DFT results

Compound	Space group	System	Functional	Remark	Maximum zone-center phonon frequency (no LO-TO splitting) [cm-1]
RbBrF2	P63/mmc, #194	(0001)-plane biaxial strain: -1%	DFT (r2SCAN)	without LO-TO splitting	504